Simulation summary

crystal; space group; case; theory; remark; result; experiment
Hg3Zn3SSe5; #156; -; PET-MAD-S 1.6 (machine-learned potential); -; min. optical phonon freq. at Γ (imag. as negative) 18.13 cm⁻¹; -
Ta3WTi2C6; P-3m1; +1% uniaxial strain along [11-20]; r²SCAN+rVV10; -; calculated energy gap 0.00 eV; -
Y4InS3; #139; -; vdW-DF3-opt1; -; electronic DOS in a window of about ±0.2 eV centered on the Fermi energy 0.297 states/eV per atom; -
CaNiSi2; #194; ε_[0001] = -1%, uniaxial; r²SCAN+rVV10; -; volume 16.9 Å3/atom; -
Pd3Cd4; Immm; -; MACE-MPA-0 (machine-learned potential); -; "Hill shear modulus 25.61 GPa; isotropic Young's modulus in the Voigt–Reuss–Hill (VRH) scheme 69.72 GPa; VRH Poisson's ratio 0.361; speed of sound (longitudinal, polycrystalline) 3.422 km s⁻¹; polycrystalline shear wave velocity 1.595 km s⁻¹; Debye temperature derived from elastic moduli 203.6 K"; -
Zn4Cd6SeSTe8; #1; +1% equibiaxial strain in (001), other strain components zero; DFT-HSE06; -; calculated energy gap 1.59 eV; -
VZrInAl; P4mm; -; PET-OMAD-S (machine-learned potential); -; min. optical phonon freq. at Γ (imag. as negative) 109.5 cm⁻¹; -
Ag3In; I4/mmm; -1.6% uniaxial strain along [001]; DFT-PBEsol; -; "electronic DOS in a window of about ±0.2 eV centered on the Fermi energy 0.278 states/eV per atom; mean carrier speed at the Fermi energy 13.23 10⁵ m/s; energy difference ΔE with respect to the unstrained lattice 0.424 meV/atom; uniaxial stress (tension positive) -0.629 GPa"; -
Cd2MgZn3S6; #6; -; DFT-r2SCAN; -; enthalpy of formation -1.00 eV/atom; -
Fe2AlSi; #123; -; DFT-PBEsol; -; calculated energy gap 0.00 eV; -
CoPd7; #139; -; vdW-DF2; -; calculated energy gap 0.00 eV; -
Ta2Se3; #11; ε_biax = +3% in the (001) plane; DFT-HSE06; -; calculated energy gap 0.00 eV; -
Ag; #166; -; DFT-r2SCAN; -; "crystallographic density D_x 10.36 g/cm3; mean nearest-neighbour (NN) spacing 2.884 angstrom; unit cell dimension a 2.884 angstrom; c lattice constant 21.60 angstrom; avg. NN distance at the Ag site (12 neighbors) 2.902 angstrom"; Ag (Fm-3m): density = 10.5 g/cm³ (bulk)
SnCdSeTe; #186; -; DFT (LDA); doubtful: the gap is so narrow that the bands may be inverted; m_e* 0.27 m₀; -
CH3Br; P21/c; -; r²SCAN+D3(BJ); -; m_e* 1.19 m₀; -
anti-CdI2-type Ti2O; #164; -; DFT-PBEsol; -; "electronic DOS in a window of about ±0.2 eV centered on the Fermi energy 0.363 states/eV per atom; mean carrier speed at the Fermi energy 3.699 10⁵ m/s"; -
cubic BaVO3; -; -; LAK; doubtful; magnetization M 0.20 Bohr magnetons per atom; -
HgCd5Se3Te3; Pm; -; DFT-r2SCAN; -; volume 32.1 Å3/atom; -
MgNi4Zn3; #123; in the MgPd4Zn3 lattice; r²SCAN+rVV10; -; electronic DOS in a window of about ±0.2 eV centered on the Fermi energy 0.363 states/eV per atom; -
Rb2ZnGeSe4; #125; -; PBEsol+D3(BJ); doubtful: it includes the strain energy of another functional's geometry; enthalpy of formation -0.77 eV/atom; -
Mg3Pd3P4; #215; -; DFT-r2SCAN; doubtful; electronic DOS in a window of about ±0.2 eV centered on the Fermi energy 0.469 states/eV per atom; -
Y4PtGa3; #44; -; DFT (LDA); -; calculated energy gap 0.00 eV; -
Au2HgSiSSe3; #8; -; DFT-r2SCAN; doubtful: it relaxed to a cell whose proportions differ from the given one's by over 8%; min. optical phonon freq. at Γ (imag. as negative) 18.25 cm⁻¹; -
YPt2Sn; #194; +3% [1-100] uniaxial strain, lateral dimensions fixed; DFT (LDA); -; calculated energy gap 0.00 eV; -